First-principles data

Within r2SCAN+rVV10, tricarbonyl(2,3-dimethylbutadiene)ruthenium adsorbed on amorphous HfO2 with 6.7 OH per nm² (coverage 0.84 per nm², intact) (remark: one small patch, and a learned potential made the glass) is found to have a q_ads (Bader, net) of -0.02 e and a VL shift upon adsorption of 0.11 eV.

the post-reaction complex of the ligand exchange AlF3 + SiH2Cl2 → AlClF2 + SiH2ClF in the gas phase (singlet state) was studied in ωB97M-V//ωB97X-D3(BJ) (remark: not checked against measurements), where its enthalpy change from the free reactants at 298 K equals -91.4 kJ/mol.